Calculated properties

Crystal, Theory, Shortest film–substrate distance [angstrom], Interface dipole (ID) [eV]
film of cubic HfC(100) on hexagonal AlN(11-20), r2SCAN+rVV10, 2.15, -0.242